DFT results

| Formula | Symmetry | System | Functional | Remark | Result |
|---|---|---|---|---|---|
| GeGaBiSe | P3m1 | - | r²SCAN+D3(BJ) | - | volume 28 Å³/atom |
| Mg2ZnO3 | - | (001)-oriented film, slab thickness ca. 13 Å, Miller indices {100} referred to the underlying cubic lattice | r2SCAN meta-GGA | - | electron affinity 3.0 eV |
| SrCaNi4Sn2 | P-6m2 | Ga substitutional on Sn (Ga_Sn), sublattice concentration 1/8 | DFT (PBEsol) | - | density of states within about 0.4 eV of the Fermi level 0.660 states/eV per atom |
| BaCaPt(100) surface | P4/nmm | d_slab = 11.8 Å | HSE06 hybrid DFT | - | work function 2.6 eV |
| AgAlTe2 | Pmn21 | (100) surface, 8.8 Å film | r2SCAN meta-GGA | - | ionization energy 5.6 eV |
| CoNi3(11-20) surface | P-6m2 | d_slab = 6.1 Å | r2SCAN meta-GGA | - | density of states within about 0.2 eV of the Fermi level 0.997 states/eV per atom; spin polarisation near the Fermi level -72.96 %; largest spin moment on one atom 2.142 μB |
| Co3CuAl2(110) surface | P4mm | d_slab = 5.9 Å | HISS | - | work function 4.5 eV |
| Fe2Rh2Pt5 | Fmmm | - | PET-OMat-S (machine-learned potential) | - | energy of formation -0.2 eV/atom |
| Ti4InGeC2(11-20) surface | P-6m2 | d_slab = 7.7 Å | r2SCAN meta-GGA | - | mean distance to the nearest neighbour 2.234 Å; distance between the film's outermost nuclei 6.152 Å; shortest distance between two atoms 1.983 Å |
| Ba2LaNbO6 | C2/m | Ga substitutional on Nb (Ga_Nb), sublattice concentration 1/4 | HSE06 hybrid DFT | - | substitution energy 9.1 eV |
| HfZr2Ag | - | (110)-oriented film, t ≈ 9 Å, outermost Zr atoms replaced with Nb | HSE06 hybrid DFT | - | density of states within about 0.2 eV of the Fermi level 0.904 states/eV per atom |
| In4Ga2N5As | P1 | - | HSE06 hybrid DFT | - | density of states within about 0.4 eV of the Fermi level 0.056 states/eV per atom |
| Ta2VC2(11-20) surface | R-3m | d_slab = 6.1 Å | r²SCAN+SOC | - | density of states within about 0.2 eV of the Fermi level 0.671 states/eV per atom |
| Ti3MnFe2 | P4/mmm | neutral Mn-on-Fe antisite defect (Mn_Fe), 24-atom supercell | r2SCAN meta-GGA | doubtful: a reported test of magnetic order or of stability may not show what is said of it | net spin moment of the cell 3.552 μB |
| InBiO4 | P2/c | Zn substitutional on In (Zn_In), sublattice concentration 1/4 | MACE-MPA-0+D3(BJ) (machine-learned potential) | - | substitution energy 2.2 eV |
| TaNb2C3(100) surface | P4/nmm | d_slab = 4.7 Å | optB88-vdW | - | computed band gap 0.0 eV |
| tetragonal H4NI | - | neutral vacancy on the I sublattice (V_I), 48-atom supercell | DFT-LDA | - | net spin moment of the cell 0.926 μB; largest spin moment on one atom 0.125 μB |
| Cd3ZnSTe3 | Amm2 | neutral vacancy on the Te sublattice (V_Te) (next to 3 Cd and 1 Zn), 32-atom cell, chemical potentials of the pure elements | r2SCAN meta-GGA | - | defect formation energy 1.9 eV |
| Sr4Cu2Al3 | C2/m | - | BEEF-vdW | doubtful: it includes the strain energy of another functional's geometry | energy of formation -0.1 eV/atom |
| Cs2LuAgF6(110) surface | Fm-3m | d_slab = 12.9 Å | r2SCAN meta-GGA | - | ionization energy 6.0 eV |
| BeCdZn2S4 | Cm | - | r2SCAN meta-GGA | - | lattice constant a 25.23 Å; lattice constant b 3.789 Å; lattice constant c 6.594 Å |
| Sr2CaBN3 | P4/mmm | (110) surface, 13.0 Å film | r2SCAN meta-GGA | - | ionization energy 2.5 eV |
| AlGa3S4Se2 | Cm | - | PET-OMat-S (machine-learned potential) | - | transverse speed of sound in a polycrystal 2.346 km/s; elastic Debye temperature 261.5 K |
| NbPt7 | C2/m | neutral Nb-on-Pt antisite defect (Nb_Pt) (next to 3 Nb and 9 Pt), 32-atom supercell | HSE12 | - | density of states within about 0.4 eV of the Fermi level 0.459 states/eV per atom |